First-principles data

At the vdW-DF3-opt2 level, orthorhombic HfWTi2Si4 (Pmm2) (pressurized to 3 GPa) shows a cell volume per atom of 15.2 Å^3/atom. At the r²SCAN level, monoclinic HfTiZr2O2 (Pm) (Pm ordering, 62% unlike pairs) shows a cell volume per atom of 14.9 Å^3/atom.